Sb at the Σ13 (510)[001] symmetric tilt grain boundary in bcc Mo (most stable site, one solute atom per 0.76 nm²) was studied in r²SCAN, where its shortest Sb-Mo distance from the solute equals 2.97 Å, its Bader charge of the Sb solute equals -0.46 e and its atomic volume of the Sb solute (Voronoi) equals 20.2 Å³.